Computed values

crystal & space group & system & theory & remark & net spin moment of the cell [μB] & largest spin moment on one atom [μB] \\
\hline
Al$_{4}$Se$_{3}$S & P3m1, trigonal & As$_{S}$ center, 1 in 4 & DFT (LDA) & doubtful & 0.436 & 0.071 \\
HfTe$_{5}$ & Cmcm, orthorhombic & Vac$_{Te}^{0}$ center (next to 1 Hf and 5 Te), 36-atom cell & r2SCAN+D3(BJ) & doubtful & 0.333 & 0.067 \\
HfTiO4 & P21/m & neutral Ti vacancy, 24-atom cell & DFT-r2SCAN & - & 2 & 0.771 \\
Sc$_{2}$GaAlO$_{6}$ & R3, rhombohedral & Ge$_{Ga}$ center, 1 in 4 & DFT-PBE & - & 0.998 & 0.302 \\
ZrGeO4 & P4/nbm & Bi substituting for Ge, 1 in 4 & DFT-r2SCAN & - & 1 & 0.137 \\
LiBaF3 & Pm-3m & neutral Ba vacancy, 40-atom cell & DFT-PBE & - & 2 & 0.080 \\
HfTi3O8 & Amm2 & F substituting for O (site 5 of 6), 12.5% F & DFT-PBEsol & - & 1 & 0.329 \\
K2TaNbO6 & Fm-3m & Cd substituting for K, 1 in 6 & DFT-PBE & doubtful & 0.250 & 0.083 \\
2H-WSe2 & P63/mmc & neutral W vacancy, under +0.8% of biaxial strain in the (0001) plane, 24-atom cell & r2SCAN0 & doubtful: the moment doesn't fit the electron count, so bands are partly filled on this k-mesh & 1.5 & 0.140 \\
TiSiO4 & P-6m2 & Al substituting for Si, 1 in 6 & DFT (LDA) & doubtful: the moment doesn't fit the electron count, so bands are partly filled on this k-mesh & 0.778 & 0.109 \\
Ga$_{3}$AlN$_{4}$ & Pm, monoclinic & Vac$_{N}^{0}$ center (site 3 of 4), 32-atom cell & DFT (LDA) & doubtful & 0.410 & 0.044 \\
Al$_{2}$AsP & P$\bar{4}$m2, tetragonal & Vac$_{As}^{0}$ center, 32-atom cell & revPBE & - & 0.926 & 0.041 \\
Ge$_{3}$N$_{4}$ & I$\bar{4}$3d, cubic & C$_{N}$ center, 1 in 16 & optB88-vdW & - & 1 & 0.368 \\
Y$_{2}$Sc$_{3}$In$_{2}$N$_{7}$ & Imm2, orthorhombic & Pb$_{In}$ center (site 1 of 2), 1 in 4 & DFT (LDA) & doubtful & 0.000 & 0.000 \\
Al$_{2}$CO & P$\bar{6}$m2, hexagonal & P$_{C}$ center, 1 in 8 & PBEsol+D3(BJ) & - & 0.950 & 0.029 \\
stannite Cu2ZnGeS4 & I-42m & neutral Ge vacancy, 32-atom cell & PW91 & - & 0.006 & 0.000 \\
MnO & R$\bar{3}$m, rhombohedral & Vac$_{O}^{0}$ center, under +4.5% of biaxial strain in the (0001) plane, 32-atom cell & DFT-r2SCAN & - & 0.000 & 4.221 \\
SnSi5N8 & R-3m & neutral N vacancy (next to 4 Si), 28-atom cell & DFT-PBEsol & doubtful: the moment doesn't fit the electron count, so bands are partly filled on this k-mesh & 0.614 & 0.110 \\
Cu$_{2}$GaAlO$_{4}$ & P$\bar{3}$m1, trigonal & Vac$_{Ga}^{0}$ center, 32-atom cell & DFT-r2SCAN & - & 3 & 0.235 \\
YSc$_{4}$N$_{5}$ & I4/m, tetragonal & Vac$_{Y}^{0}$ center, 40-atom cell & DFT-PBEsol & doubtful & 0.253 & 0.031 \\
GeSiO$_{4}$ & Cmmm, orthorhombic & Ag$_{Si}$ center, 1 in 4 & PBEsol+U & doubtful & 0.500 & 0.168 \\
Sn$_{4}$Ge$_{3}$Si$_{5}$ & Cm, monoclinic & Vac$_{Ge}^{0}$ center (next to 3 Si and 1 Sn), 36-atom cell & DFT-r2SCAN & doubtful & 0.222 & 0.038 \\
TaNbO$_{5}$ & Pm, monoclinic & Vac$_{Ta}^{0}$ center, 28-atom cell & LAK & - & 5 & 0.933 \\
RbBe$_{2}$BO$_{3}$F$_{2}$ & R32, rhombohedral & Vac$_{B}^{0}$ center, 36-atom cell & LAK & - & 3 & 0.773 \\